## Pt2GeSi [Pmc2_1, no. 26], uniaxial strain ε = +1.5% along [010]
DFT (LDA) results
lattice parameter along the a axis: 3.596 angstrom
b-axis lattice constant: 12.10 angstrom
lattice parameter c: 5.622 angstrom
ρ: 13.33 g/cm3
mean nearest-neighbour distance: 2.432 angstrom
shortest Si nearest-neighbour distance: 2.397 angstrom

## Sb2Se2Te, sheet, -1.6% in-plane biaxial strain
SevenNet-0 (machine-learned potential) results
elastic strain energy: 2.845 meV atom⁻¹
mean normal membrane stress (tension positive): -0.968 N/m

## kesterite Cu2ZnSnS4, uniaxial strain ε = -1.5% along [001]
DFT-PBEsol results
elastic strain energy: 0.731 meV atom⁻¹
applied uniaxial stress (σ > 0 for tension): -0.764 GPa

## Ga4N3Cl3, sheet
DFT-PBE results
remark: doubtful
electron affinity: 4.66 eV

## YAuOSe [R3m, no. 160]
MACE-MPA-0 (machine-learned potential) results
lowest zone-centre optic mode frequency (negative when imaginary): 29.14 1/cm

## bcc Cu
GFN1-xTB (tight binding) results
energy relative to the face-centred cubic (fcc) structure: 17.06 meV atom⁻¹

## ferroelectric LiTaO3, uniaxial strain ε = +1.6% along [0001]
r²SCAN+SOC results
elastic strain energy: 1.976 meV atom⁻¹
applied uniaxial stress (σ > 0 for tension): 3.783 GPa

## Sn4S2TeSe [Pm, no. 6], at 6 GPa
DFT-PBEsol results
lattice parameter along the a axis: 4.235 angstrom
b-axis lattice constant: 4.036 angstrom
lattice parameter c: 10.95 angstrom
ρ: 6.616 g/cm3
mean nearest-neighbour distance: 2.656 angstrom
shortest Se nearest-neighbour distance: 2.718 angstrom

## tungsten nitride WN [P6_3/mmc, no. 194], (0001) in-plane biaxial strain of -3%
DFT-PBEsol results
lattice strain perpendicular to the (0001) planes: 1.785 %

## intermetallic Fe2PtPd [P4/mmm, no. 123]
EAM (force field) results
remark: without LO-TO splitting
ω_max(Γ): 248 1/cm

## tin copper oxide SnCuO2 [P4mm, no. 99]
DFT (LDA) results
Fermi-surface average of vF: 3.263 10⁵ m/s

## gadolinium cobalt silicide GdCo2Si2 [I4/mmm, no. 139], uniaxial strain ε = +2.4% along [001]
DFT-PBE results
average DOS within approximately ±0.2 eV of the Fermi level: 0.552 states/eV per atom
near-EF spin polarization: 4.93 %
maximum spin magnetic moment on a single atom: 6.797 μ_B
elastic strain energy: 3.928 meV atom⁻¹
applied uniaxial stress (σ > 0 for tension): 3.684 GPa